[GW (G0W0 from r2SCAN)] CaHOI (P6_3mc), under 1.5 GPa pressure: calculated lowest direct band-gap energy E_dir = 5.620 eV